Calculated properties

- thermal ALD of Co on Co(0001) from CoCp2, then O2, then NH3, doses: 10 Pa for 2 s then 100 Pa for 10 s then 100 Pa for 10 s, with 5 s purges: a mean-field microkinetic model on optB88-vdW//rev-vdW-DF2 (worse than guessing on published processes) (remark: this model missed its lab check; the model has no sink for the precursor's carbon, so any that stays limits growth; self-limited growth, with solid Co3O4 favoured) net growth per cycle of cobalt at a deposition temperature of 300 °C 1.9 atoms/nm²
- three-step thermal ALD of CoSi2 with CoH(PF3)4, SiH4 and H2 pulses, in that order, on CoSi2(110) with mixed Co–Si termination, doses: 10 Pa for 2 s then 100 Pa for 10 s then 100 Pa for 10 s, with 5 s purges: a mean-field microkinetic model on r2SCAN+rVV10//rev-vdW-DF2 (worse than guessing on published processes) (remark: this model missed its lab check; growth from the precursor alone may be false; some by-products' volatility is assumed; no growth of CoSi2, with solid SiP favoured; that may be false, as this functional puts deposition too far uphill) net growth per cycle of cobalt at a deposition temperature of 400 °C 0.00 atoms/nm², net growth per cycle of silicon at a deposition temperature of 400 °C 0.00 atoms/nm²